Computed values

| Crystal | Space group | Case | Theory | Remark | Formation energy [eV] |
|---|---|---|---|---|---|
| Cu1 Sr1 | Pnma, orthorhombic | neutral B interstitial defect (B_i), 32-atom cell, Cu-rich | BEEF-vdW | doubtful: it includes the strain energy of another functional's geometry | 1.57 |
| Cd4Zn4S5Te3 | P3m1 | neutral Zn-on-Te antisite (next to 3 Cd and 1 Zn), 48-atom cell, from the pure elements | PBEsol | - | 1.85 |
| Pt1 Rh1 Y1 | Imma, orthorhombic | neutral vacant Pt site (Va_Pt), 36-atom cell, from the pure elements | r2SCAN+SOC | doubtful: it includes the strain energy of another functional's geometry | 3.05 |
| Cd4 Mg2 Se7 Zn1 | R3m, rhombohedral | neutral vacant Se site (Va_Se) (site 4 of 7), 42-atom cell, from the pure elements | PET-OMat-S (machine-learned potential) | - | 2.72 |